[r2SCAN ΔSCF on r2SCAN+rVV10 geometries] hydroxylated monoclinic HfO2 (-111) facet with 2.3 terminal OH and 2.3 μ-OH groups per nm², surface Hf atom (bonded to 6 O, and to 2 F of the adsorbate; 2.0 Å below the adsorbate-free surface's top heavy atom) beside the adsorbed product of the step O-MoF5* + H2O → O-MoF4(OH)* + HF (earlier: MoF6 binds at O-H and loses F as HF), adsorbate coverage of 0.76 per nm² (remark: its lab check passed, but had no case like this; its calibration, in a metal, may not carry over; the product may have lower forms; less sure for a transition metal in a compound): EB(Hf 4f7/2) (adsorbate-free surface E_vac = 0, calibrated to one experimental line) = 21.70 eV
[HSE06 ΔSCF on r2SCAN+rVV10 geometries] silanol-terminated SiO2 (α-cristobalite, (101) face) with 4.9 single ≡Si–OH sites per nm², Hf atom (in Cl3Hf; bonded to 3 Cl, and to 2 O of the surface) of the adsorbed product of the step O-H* + HfCl4 → O-HfCl3* + HCl, adsorbate coverage of 0.61 per nm² (remark: its lab check passed, but had no case like this; its calibration, in a metal, may not carry over; the product may have lower forms; less sure for a transition metal in a compound): EB(Hf 4f7/2) (adsorbate-free surface E_vac = 0, calibrated to one experimental line) = 23.28 eV
[RPBE ΔSCF on r2SCAN+rVV10 geometries] Ru(0001), with a full layer of H in fcc hollows, Hf atom (in C11H24HfN3, which has no bond to the surface; bonded to 3 N and 5 C) of reacted HfCp(NMe2)3 (turned into C11H24HfN3 (with H from the slab, with no bond to the surface)), coverage 0.99 per nm² (remark: its lab check passed, but had no case like this; its calibration, in a metal, may not carry over; other products may be lower; the hole is probably overscreened in this small cell; a charge-transfer final state, so the main line may lie higher; less sure for a transition metal in a compound): Hf 4f7/2 core-level binding energy (CLBE, Fermi-level reference, aligned to one measured peak) = 16.41 eV
[HSE06 ΔSCF on r2SCAN+rVV10 geometries] β-Si3N4(0001) surface with 6.0 NH2 and 6.0 NH groups per nm², Hf atom (in C12H30HfN3; bonded to 3 N, and to 2 N of the surface) of the adsorbed product of the step N-H* + Hf(NEt2)4 → N-Hf(NEt2)3* + HNEt2, adsorbate coverage of 0.67 per nm² (remark: its lab check passed, but had no case like this; its calibration, in a metal, may not carry over; the product may have lower forms; less sure for a transition metal in a compound): EB(Hf 4f7/2) (adsorbate-free surface E_vac = 0, calibrated to one experimental line) = 19.32 eV
[PBEsol ΔSCF on r2SCAN+rVV10 geometries] Mo(110), with half a layer of O in threefold hollows (2×1), Hf atom (bonded to 4 O, and to 2 O of the surface) of intact adsorbed Hf(OMe)4, coverage 0.89 per nm² (remark: its lab check passed, but had no case like this; its calibration, in a metal, may not carry over; less sure for a transition metal in a compound): Hf 4f7/2 core-level binding energy (CLBE, Fermi-level reference, aligned to one measured peak) = 15.91 eV